Computed values

| compound | symmetry | case | method | density of states within about 0.4 eV of the Fermi level [states/eV per atom] |
|---|---|---|---|---|
| tetragonal SrRh<sub>4</sub>P<sub>3</sub> | P4/mmm | neutral rhodium vacancy, supercell size: 32 atoms | r2SCAN+SOC | 0.404 |